{"compound": "CdZn3STe3", "space_group": "Pmm2, No. 25", "system": "substitutional bismuth impurity at the tellurium site (Bi_{Te}) (next to 2 Cd and 2 Zn), substituted fraction x = 1/12", "method": "LC-ωPBE", "calculated widest gap in the density of states around EF [eV]": 4.749, "calculated energy separation between the highest filled and lowest empty states [eV]": 4.749, "total spin magnetic moment of the cell [μB]": 1, "largest single-site spin moment (m_max) [μB]": 0.286}
{"compound": "beta-Sr2SiO4", "space_group": "P21/c, No. 14", "method": "PBEsol", "average volume per atom [Å³/atom]": 13.7}
{"compound": "Ta3VN4(11-20) surface", "space_group": "P-6m2, No. 187", "system": "5.8 Å thick film", "method": "PBEsol", "largest single-site spin moment (m_max) [μB]": 0.548}
{"compound": "PdAg", "space_group": "P-6m2, No. 187", "system": "neutral nitrogen interstitial defect (N_{i}), 36-atom simulation cell", "method": "PBEsol", "D(E) averaged from about 0.4 eV below to about 0.4 eV above EF [states/eV per atom]": 0.466}
{"compound": "Si4CGe3", "space_group": "I-42m", "system": "(100) surface, 13.1 Å film", "method": "PBEsol", "work function φ [eV]": 4.86}
{"compound": "Ga5N4As", "space_group": "R3m, No. 160", "system": "neutral gallium vacancy (V_{Ga}) (site 5 of 5), 30-atom simulation cell", "method": "PBEsol", "remark": "doubtful: it relaxed to a cell whose proportions differ from the given one's by over 8%", "D(E) averaged from about 0.4 eV below to about 0.4 eV above EF [states/eV per atom]": 0.172}
{"compound": "VZn2Ga", "space_group": "P4/mmm, No. 123", "system": "neutral antisite vanadium on the zinc sublattice, 32-atom cell, μi = μi(pure element)", "method": "LDA", "remark": "doubtful: it includes the strain energy of another functional's geometry", "energy of formation [eV]": 0.56}
{"compound": "CoCu3In6(11-20) surface", "space_group": "P3m1, No. 156", "system": "6.7 Å thick film", "method": "MACE-MPA-0 (machine-learned potential)", "E_surf [J/m2]": 0.61}
{"compound": "PbRuTeO6(11-20) surface", "space_group": "P312, No. 149", "system": "7.9 Å thick film", "method": "MACE-MPA-0 (machine-learned potential)", "E_surf [J/m2]": 0.51}
{"compound": "NiAu5", "system": "slab model of the (100) surface, t_film ≈ 13 Å, surface ∥ parent {100}_tet, Zn replacing the outermost Au", "method": "HSEsol+SOC", "D(E) averaged from about 0.2 eV below to about 0.2 eV above EF [states/eV per atom]": 0.307}
{"compound": "GdNiO3", "space_group": "R-3c, No. 167", "system": "substitutional strontium impurity at the gadolinium site (Sr_{Gd}), substituted fraction x = 1/8", "method": "HSE06", "remark": "doubtful", "D(E) averaged from about 0.4 eV below to about 0.4 eV above EF [states/eV per atom]": 0.071, "spin polarisation in the vicinity of the Fermi level [%]": 100, "total spin magnetic moment of the cell [μB]": 56}
{"compound": "Cu2Bi2O2SSe", "space_group": "P4mm, No. 99", "system": "2D slab, 2 ML", "method": "rVV10", "remark": "doubtful", "work function φ [eV]": 6.08}
{"compound": "RhAuIn4", "system": "slab model of the (101) surface, t_film ≈ 7 Å, surface ∥ parent {111}_cubic, outermost In → Al", "method": "HSE06", "calculated bandgap [eV]": 0.00}
{"compound": "LiCuIn2Se4", "space_group": "I-42m, No. 121", "system": "substitutional tin impurity at the indium site (Sn_{In}), substituted fraction x = 1/8", "method": "PET-MAD-S 1.6 (machine-learned potential)", "energy of substitution [eV]": 1.25}
{"compound": "ordered InP0.75Sb0.25", "space_group": "P1, No. 1", "method": "MS1", "calculated energy separation between the highest filled and lowest empty states [eV]": 0.021}
{"compound": "BaMo6Te8", "space_group": "R-3, No. 148", "system": "neutral carbon interstitial defect (C_{i}), 30-atom simulation cell", "method": "HSE06", "remark": "doubtful: the average over energy may be far from the value at the Fermi level itself, and can even change the other way", "D(E) averaged from about 0.4 eV below to about 0.4 eV above EF [states/eV per atom]": 0.240}
{"compound": "HfZrPtSe6", "space_group": "Cm", "method": "r²SCAN+rVV10", "a-axis length [Å]": 14.15, "length of lattice vector b [Å]": 3.746, "unit-cell parameter c [Å]": 8.568, "lattice parameter β (conventional cell) [degrees]": 107.0}
{"compound": "CaScAu4(110) surface", "space_group": "P4/mmm, No. 123", "system": "10.1 Å thick film", "method": "PBEsol", "D(E) averaged from about 0.2 eV below to about 0.2 eV above EF [states/eV per atom]": 0.565}
{"compound": "Au8Sn(100) surface", "space_group": "I4/mmm, No. 139", "system": "8.8 Å thick film", "method": "r2SCAN", "work function φ [eV]": 4.96}
{"compound": "Ba2AuP", "space_group": "R-3m", "method": "MACE-MPA-0 (machine-learned potential)", "average volume per atom [Å³/atom]": 37.6}
{"compound": "Ru3PtAl4", "space_group": "Pmmm", "system": "Ga substituting for Al (next to 6 Al, 2 Pt and 6 Ru), 1 in 16", "method": "r²SCAN+D3(BJ)-ATM+SOC", "remark": "doubtful: it includes the strain energy of another functional's geometry", "energy of substitution [eV]": 0.82}
{"compound": "Ca3Ag2Al7", "space_group": "R-3m, No. 166", "system": "neutral calcium vacancy (V_{Ca}) (16-fold site), 48-atom simulation cell", "method": "PBEsol", "D(E) averaged from about 0.4 eV below to about 0.4 eV above EF [states/eV per atom]": 0.407}
{"compound": "SrWO4", "space_group": "C2/c, No. 15", "system": "substitutional lead impurity at the strontium site (Pb_{Sr}), substituted fraction x = 1/4", "method": "optPBE-vdW", "remark": "doubtful: it includes the strain energy of another functional's geometry", "energy of substitution [eV]": 4.61}
{"compound": "FrCs2NbO4", "space_group": "I-42m", "method": "PBEsol", "average ε∞": 3.129, "isotropically averaged refractive index n(λ → ∞)": 1.769, "birefringence Δn (ne − no)": -0.003}
{"compound": "Ni3B", "space_group": "I-4", "method": "PBEsol", "bulk modulus K [GPa]": 266}
{"compound": "Ga2B3N5", "space_group": "Cm, No. 8", "method": "rMS-RPBEl", "calculated widest gap in the density of states around EF [eV]": 3.184, "calculated energy separation between the highest filled and lowest empty states [eV]": 3.184}
{"compound": "SrHI", "space_group": "P4/nmm, No. 129", "system": "substitutional bromine impurity at the iodine site (Br_{I}), 25% Br doping", "method": "PBEsol", "calculated widest gap in the density of states around EF [eV]": 3.346, "calculated energy separation between the highest filled and lowest empty states [eV]": 3.346}
{"compound": "Li2O(001) surface", "space_group": "P42/mnm, No. 136", "system": "18.4 Å thick film", "method": "HSE06", "electron affinity (EA) [eV]": 1.35}
{"compound": "Pd2In", "space_group": "Pnma, No. 62", "method": "r²SCAN+rVV10", "calculated bandgap [eV]": 0.00}
{"compound": "Zr2Al2Si2C5", "space_group": "R-3m, No. 166", "method": "HISS", "bulk modulus K [GPa]": 215}
{"compound": "MoVSe4", "space_group": "Pmma", "system": "neutral Se vacancy (next to 1 Mo and 2 V), 24-atom cell", "method": "LDA", "D(E) averaged from about 0.4 eV below to about 0.4 eV above EF [states/eV per atom]": 0.583, "largest single-site spin moment (m_max) [μB]": 0.003}
{"compound": "RbMgCrBr6", "system": "slab model of the (11-20) surface, thickness ≈ 10 Å", "method": "HSE06", "calculated bandgap [eV]": 2.37}